Computed values

Calculations on one impact of a neutral 50 eV Ar atom on Mo(110), with half a layer of O in threefold hollows (2×1) (incident along the normal, aimed at a point 0.1 Å from the highest Mo atom, on a line that passes 1.77 Å from O 1.1 Å above the top and 1.78 Å from O 1.1 Å above the top, slab at 0 K, at the moment of the greatest force on the projectile) with PBEsol on r2SCAN geometries (remark: not checked against measurements; one trajectory, not a mean) yield an E_pot relative to the resting slab plus the isolated projectile of 33.52 eV.

With PBEsol on r2SCAN geometries, we obtain for one impact of a neutral 50 eV Ar atom on F-terminated Si(100)-(2×1) (one F per dimer atom) (incident at 75° from the normal, on a line that passes 1.24 Å from F 1.5 Å above the top and 0.74 Å from F 1.5 Å above the top, slab at 0 K, at the moment of the greatest force on the projectile) (remark: not checked against measurements; one trajectory, not a mean) an E_pot relative to the resting slab plus the isolated projectile of 5.61 eV.

With PBEsol on r2SCAN geometries, we obtain for one impact of a neutral 25 eV Ar atom on α-Al2O3(0001), hydroxylated (bridging OH: 15.3 per nm²) (normal incidence, impact parameter 1.44 Å to H (0.8 Å above the top) and 0.95 Å to O (at the top), slab at 0 K, at the instant of peak force on the projectile) (remark: not checked against measurements; one trajectory, not a mean) an E_pot relative to the resting slab plus the isolated projectile of 6.88 eV.

With PBEsol on r2SCAN geometries, we obtain for one impact of a neutral 25 eV F atom on clean (111) surface of copper (normal incidence, impact line 0.71 Å from one top Cu atom and 1.90 Å from another top Cu atom, slab at 0 K, at peak force on the projectile) (remark: not checked against measurements; one trajectory, not a mean) an E_pot relative to the resting slab plus the isolated projectile of 10.47 eV.

With r2SCAN, we obtain for one impact of a neutral 5 eV H atom on rearranged amorphous Si3N4 with F and NH (normal incidence, impact parameter 1.77 Å to H (0.7 Å above the top) and 1.30 Å to N (at the top), slab at 0 K, at the instant of peak force on the projectile) (remark: not checked against measurements; one trajectory, not a mean; a learned potential made the glass) an E_pot relative to the resting slab plus the isolated projectile of 3.31 eV.

With r2SCAN, we obtain for one impact of a neutral 35 eV Ar atom on Si0.5Ge0.5(100)-p(2×2) (clean, buckled dimers) (incident along the normal, aimed at a point 0.1 Å from the highest Si atom, on a line that passes 0.10 Å from Si 0.9 Å below the top and 1.97 Å from Ge 3.1 Å below the top, slab at 0 K, at the moment of the greatest force on the projectile) (remark: not checked against measurements; one trajectory, not a mean) an E_pot relative to the resting slab plus the isolated projectile of 16.82 eV.

With r2SCAN, we obtain for one impact of a neutral 5 eV O atom on MoS2 monolayer (incident along the normal, aimed at a point 0.1 Å from the highest Mo atom, on a line that passes 1.77 Å from S at the top and 1.80 Å from S at the top, slab at 0 K, at the moment of the greatest force on the projectile) (remark: not checked against measurements; one trajectory, not a mean) an E_pot relative to the resting slab plus the isolated projectile of 1.83 eV.

With RPBE on r2SCAN geometries, we obtain for one impact of a neutral 25 eV Ar atom on Cl-covered α-cristobalite SiO2(101) (4.9 Cl atoms/nm²) (normal incidence, b(Cl) = 1.52 Å and b(Si) = 1.48 Å, with Cl 1.5 Å above and Si 0.5 Å below the top, Ts = 0 K, taken at maximum projectile force) (remark: not checked against measurements; one trajectory, not a mean) an E_pot relative to the resting slab plus the isolated projectile of 7.31 eV.

With PBEsol on r2SCAN geometries, we obtain for one impact of a neutral 5 eV H atom on clean (100) surface of MgO (incident along the normal, aimed at a point 0.1 Å from the highest Mg atom, on a line that passes 0.10 Å from Mg at the top and 0.09 Å from O 2.1 Å below the top, slab at 0 K, at the moment of the greatest force on the projectile) (remark: not checked against measurements; one trajectory, not a mean) an E_pot relative to the resting slab plus the isolated projectile of 4.63 eV.

With PBEsol on r2SCAN geometries, we obtain for one impact of a neutral 15 eV Ar atom on chlorinated monoclinic-phase HfO2(-111), 2.3 nm⁻² terminal Cl plus 6.9 nm⁻² bridging Cl (incident along the normal, aimed at a point 0.1 Å from the highest Hf atom, on a line that passes 0.10 Å from Hf at the top and 1.27 Å from O 1.5 Å below the top, slab at 0 K, at the moment of the greatest force on the projectile) (remark: not checked against measurements; one trajectory, not a mean) an E_pot relative to the resting slab plus the isolated projectile of 9.62 eV.

Calculations on one impact of a neutral 25 eV H atom on monolayer of WS2 (incident along the normal, aimed at a point 0.1 Å from the highest W atom, on a line that passes 1.77 Å from S at the top and 1.80 Å from S at the top, slab at 0 K, at the moment of the greatest force on the projectile) with PBEsol on r2SCAN geometries (remark: not checked against measurements; one trajectory, not a mean) yield an E_pot relative to the resting slab plus the isolated projectile of 24.35 eV.